Task: estimate the PET-OMAD-S+D3(BJ) (machine-learned potential) result for Al$_2$SeS (space group R3m) (remark: without LO-TO splitting).
Answer: maximum zone-center phonon frequency (no LO-TO splitting) 480 cm-1

Q: What does PBE give for hexagonal close-packed Y ((0001) plane strained biaxially by +2.4%, remaining dimensions unchanged) (remark: without LO-TO splitting)?
A: The maximum zone-center phonon frequency (no LO-TO splitting) is 149 cm-1.